methylated amorphous SiO2 (a model of SiOCH), with 2.8 Si-CH3 and 1.4 OH per nm², reaction O-H* + Ru(tmm)(CO)3 → O-Ru(CO)3(tmm·H)* (Ru(tmm)(CO)3 = tricarbonyl(trimethylenemethane)ruthenium) at a full inhibitor layer of butylphosphonic acid (bound by BuPO3H2 + OH* → PC4H10O3* + H2O; 0.7 per nm²), 1.45 nm² cell
functional: r2SCAN+rVV10
remark: not checked against measurements; one patch of a glass that a learned potential made; the slab may have a lower form
transition-state energy (relative to the separated reactants): 0.91 eV
activation barrier (from the adsorbed state): 1.51 eV
shift of the transition-state energy by the inhibitor (inhibited less uninhibited surface, each at its best site): 0.46 eV
reaction energy (from the separated reactants to the adsorbed products): -0.14 eV

e + BBr3(CO) → Br + BBr2(CO)+ + 2e (dissociative ionization, gas phase)
functional: r2SCAN-D4//ωB97X-D3(BJ)
remark: not checked against measurements
thermochemical threshold energy at 0 K: 10.63 eV

hydroxylated α-Al2O3(0001), with 15.3 bridging OH per nm², band of the O-H stretch of hydrogen-bonded OH bonded to two Al (the 3rd highest in wavenumber of 3 such; one mode per cell) at the reacting site after the step O-H* + MoF6 → O-MoF5* + HF, 1.4 nm² cell
functional: PBEsol
remark: such values missed their lab check in r2SCAN+rVV10; the product may have lower forms
harmonic wavenumber: 3464 cm-1

clean Mo(110) surface, C atom (bonded to 3 H and C) of intact adsorbed HexSH, adsorbed at a surface density of 0.89 × 10¹⁴ per cm²
functional: r2SCAN+rVV10
remark: at best metastable, as a reacted form is lower
bond length C-H: 1.09 Å
bond length C-C: 1.52 Å
height above the adsorbate-free surface's top heavy atom: 3.9 Å

monoclinic HfO2 (P21/c), Sn on Hf's site next to interstitial H, charge 0, spin 1/2, about C1 symmetry, nucleus: Hf with 7 O at 2.06 to 2.23 Å, 3.95 Å from the atom with the most spin
functional: HSE06
remark: this charge is never the stable one; the isotropic part lacks core polarization
principal ¹⁷⁷Hf hyperfine value (smallest in size): 6.12 MHz
principal ¹⁷⁷Hf hyperfine value (middle in size): 6.49 MHz
principal ¹⁷⁷Hf hyperfine value (largest in size): 8.62 MHz

C3H4N2 binding to [Fe(H2O)6]³⁺ in water (giving [Fe(C3H4N2)(H2O)5]³⁺ + H2O), ligand, in any protonation state: imidazole
functional: PBE0-D3(BJ)/SMD//B3LYP-D4 with 12 explicit outer waters
remark: the same calculation in ωB97M-V/SMD missed its lab check; the method's mean absolute error on like measurements is 2.2 log units
log10 of the binding constant at 25 °C: 3.7

(0001)-oriented β-Si3N4 with 6.0 NH2 and 6.0 NH surface species per nm², band of the antisymmetric C-H stretch of CH2 bonded to two C (mixed with the antisymmetric C-H stretch of CH2 bonded to C and Si; antisymmetric C-H stretch of CH3 bonded to C; one mode per cell) at the reacting site after the step N-H* + Si(nPr)Cl3 → N-Si(nPr)Cl2* + HCl, supercell cross-section 1.5 nm²
functional: r2SCAN+rVV10
remark: not checked against measurements; the product may have lower forms
infrared intensity (per cell, field normal to the surface): 2.1 km/mol

Ru(0001), with a quarter layer of O in hcp hollows (2×2), N atom (bonded to C and N, and to Ru of the surface) of intact adsorbed 1,2,4-triazole, coverage 0.99 per nm²
functional: PBEsol ΔSCF on r2SCAN+rVV10 geometries
remark: not checked against measurements
core-level N 1s binding-energy shift (relative to N bonded to C and N in gaseous triazole, after adding the adsorbate-free surface's work function): -0.45 eV

Ti(N(CH3)2)2 adsorbed on Al-terminated γ-TiAl(110)
functional: r2SCAN+rVV10//rev-vdW-DF2
remark: the same calculation in rev-vdW-DF2 missed its lab check; the energy of spin polarization is rev-vdW-DF2's; the slab's lower magnetic state isn't used
formation energy (against Ti(s), CH4(g), NH3(g) and H2(g)): 1.36 eV

beta-Ga2O3 (C2/m, monoclinic), Ga interstitial, charge +1, atom: Ga with 4 O at 1.79 to 1.93 Å, 2.7 Å from the defect
functional: r2SCAN ΔSCF
remark: such values missed their lab check, which had only other elements
core-level Ga 2p binding-energy shift (relative to the same site in the perfect crystal): 0.54 eV
core-level Ga 2p binding-energy shift (relative to the mean over Ga's sites in the perfect crystal): 0.58 eV
initial-state part of the Ga 2p shift (relative to the same site in the perfect crystal): 0.66 eV
final-state (screening) part of the Ga 2p shift (relative to the same site in the perfect crystal): -0.12 eV

diamond cubic Si (Fd-3m, cubic), complex formed by a substitutional Al atom and a single vacancy, charge -2, spin 1/2, about C2h symmetry, nucleus: Si with 3 Si at 2.35 to 2.41 Å and 1 Al at 2.70 Å, 3.62 Å from the atom with the most spin, mean of 2 alike
functional: HSE06
net spin on the atom (in its Voronoi cell): -0.003 electrons
net s spin on the atom (in its PAW sphere): -0.002 electrons
net p spin on the atom (in its PAW sphere): -0.001 electrons

amorphous mixed oxide of indium, gallium and zinc in the atomic proportions 1:1:2, In atom (bonded to 4 O and 1 H; to 4 O without the defect; 2.15 Å from the defect) at interstitial H (charge -1; as H on metal; nearest metals Zn at 1.7 Å, Zn at 1.9 Å, In at 2.2 Å, Zn at 2.7 Å and Ga at 3.5 Å)
functional: r2SCAN
remark: not checked against measurements; a learned potential made the glass; usually not the lowest form at this charge; without the cell's charged background, about 0.2 eV higher per unit of positive charge; with the core hole its sign may differ
initial-state In 1s binding-energy shift (relative to its element's mean in the defect-free film): 0.39 eV
initial-state In 1s binding-energy shift (relative to the same atom without the defect): -0.28 eV

180° domain wall on the (100) plane of Pca2_1 Hf0.5Zr0.5O2, with the tetragonal pattern reversed and the polar layers in register, cations ordered in planes that alternate along c, at -1% biaxial strain across the polar axis
functional: HSE06 on r2SCAN+rVV10 geometries
remark: not checked against measurements; the cell's two walls differ
wall energy: 266 mJ/m²
barrier for the whole wall to move one step (with oxygen crossing the cation plane): 38.6 mJ/m²

SiGe oxide etching by aqueous HF plus H3O⁺ (cluster Ge(OH)2F-OSiH3, Ge-O bond broken), associative route in 1 M pre-associated etchant with 3 extra explicit solvent waters
functional: ωB97M-V/SMD//B3LYP-D4
remark: this method missed its lab check; in ωB97M-V/SMD it lies below a neighboring minimum, so is no barrier from that side
Gibbs energy of the first transition state relative to the separated reactants (Ge-F forms and H transfer, 25 °C): 28.1 kJ/mol
Gibbs energy of the second transition state relative to the separated reactants (H transfer, 25 °C): 13.5 kJ/mol
Gibbs energy of the fifth transition state relative to the separated reactants (H transfer, 25 °C): 12.8 kJ/mol

amorphous form of InGaZnO4, In atom (with a share of the trapped electrons; neighbours O at 2.18, 2.19, 2.22, 2.25 and 2.48 Å; nearest metal In at 2.94 Å; 2.75 Å from the defect) at interstitial H (charge -1; as a hydroxyl; nearest metals Zn at 2.3 Å, Ga at 2.4 Å, Zn at 2.6 Å, Ga at 2.7 Å and Zn at 2.7 Å)
functional: LAK on r2SCAN geometries
remark: such values missed their lab check, which had only other elements; a learned potential made the glass; the structure isn't a minimum in HSE06; it may ionize in a larger cell; metals trap two of the electrons, and in HSE06 such forms are almost never as stable as charge +1; includes a lasting rearrangement of the glass
quadrupole coupling C_Q of ¹¹⁵In: 179 MHz
field-gradient asymmetry η: 0.68

an isolated pair of neutral Ar and Ca atoms, lowest electronic state found, positive if the Ca end is positive
functional: scalar-relativistic r2SCAN
dipole moment (1.1 Å apart): 0.38 D
dipole moment (1.2 Å apart): -0.15 D
dipole moment (1.3 Å apart): 0.41 D
dipole moment (1.4 Å apart): 0.41 D
dipole moment (1.5 Å apart): 0.11 D
dipole moment (1.6 Å apart): -0.36 D

AlH2F_ads → AlH2_ads + F_ads on aluminum-terminated Al3Ta(110)
functional: r2SCAN+rVV10//rev-vdW-DF2
remark: the same calculation in rev-vdW-DF2 missed its lab check; the top lies below the separated reactants or products
activation barrier from the adsorbed reactant: 0.71 eV
energy of the transition state relative to the gas-phase reactant: -1.62 eV

cubic AgAlLi2 (F-43m, cubic), structure optimized with r2SCAN
functional: LAK + Boltzmann transport with a constant mean free path
remark: not checked against measurements
transverse orbital magnetoresistance Δρ/ρ (averaged over three axes, with field times mean free path at 100 T nm): 0.48 %
transverse orbital magnetoresistance Δρ/ρ (averaged over three axes, with field times mean free path at 1000 T nm): 17 %
longitudinal orbital magnetoresistance Δρ/ρ (averaged over three axes, with field times mean free path at 100 T nm): 0.23 %
longitudinal orbital magnetoresistance Δρ/ρ (averaged over three axes, with field times mean free path at 1000 T nm): 8.4 %

the reaction SiN* → N* + Si* on Ni-terminated δ-Ni2Si(100) (axes b < a < c)
functional: harmonic transition-state theory on optB88-vdW//rev-vdW-DF2
remark: the same calculation in rev-vdW-DF2 missed its lab check on barriers
log10 of the forward rate constant in s⁻¹ (200 °C): 2.0
log10 of the forward rate constant in s⁻¹ (300 °C): 3.8
log10 of the forward rate constant in s⁻¹ (400 °C): 5.2

a-In-Zn-O (cation ratio In:Zn = 1:1), O atom (neighbours Zn at 1.91 Å (which has 4 O), Zn at 1.95 Å (4 O), In at 2.09 Å (6 O)), quenched, defect-free, sample ID 2, 1 eV broadening applied, energy calibrant: measured ZnO peak
functional: LAK with a full core hole on r2SCAN geometries
remark: not checked against measurements; a learned potential made the glass
peak cross-section of the O K-edge absorption (1st of 3 peaks): 0.84 Mb
peak cross-section of the O K-edge absorption (2nd of 3 peaks): 0.62 Mb
peak cross-section of the O K-edge absorption (3rd of 3 peaks): 0.45 Mb

N-doped tetragonal (P42/nmc) Hf0.5Zr0.5O2 with N on 6.25% of anion sites and charge-compensating O vacancies on 3.12% of O sites, zero pressure, one Hf16Zr16O58N4 SQS
functional: r2SCAN
remark: not checked against measurements
shortest edge of the pseudocubic cell: 5.092 Å
middle edge of the pseudocubic cell: 5.093 Å
longest edge of the pseudocubic cell: 5.164 Å

Zr-site vacancy at the Al/Zr-terminated (100) facet of Al3Zr (L1_2), most stable termination, unreconstructed
functional: RPBE + transition-state theory with r2SCAN vibrations
remark: the same calculation in r2SCAN missed its lab check on pure metals' adatoms; an unusually large prefactor, for which the harmonic approximation is untested
log10 of the defect's own diffusion coefficient in cm²/s at 300 °C: -23.4
log10 of the surface mass-transport diffusivity δD in cm³/s at 100 °C (stoichiometric crystal): -51.6
log10 of the surface mass-transport diffusivity δD in cm³/s at 300 °C (stoichiometric crystal): -35.8
log10 of the surface mass-transport diffusivity δD in cm³/s at 400 °C (stoichiometric crystal): -31.4

a-In-Ga-O (cation ratio In:Ga = 3:1), In atom (bonded to 6 O; 3.98 Å from the defect) at an O vacancy (charge 0; the missing O was bonded to 3 In and 1 Ga; nearest metals In at 1.9 Å, In at 2.2 Å, In at 2.5 Å, Ga at 3.1 Å and Ga at 3.5 Å)
functional: LAK on r2SCAN geometries
remark: such values missed their lab check, which had only other elements; a learned potential made the glass; it may ionize in a larger cell; includes a lasting rearrangement of the glass; the sign means little, as η is near 1
quadrupole coupling C_Q of ¹¹⁵In: 175 MHz

oxygen vacancy (V_O) in amorphous gallium zinc oxide with Ga:Zn = 1:1, 162-atom model no. 6, E_F = E_CBM, chemical potential from ½O2
functional: HISS
remark: a learned potential made the glass; not checked against measurements
formation energy at the most stable site (charge +2): 4.57 eV
formation energy at the most stable site (charge 0): 3.21 eV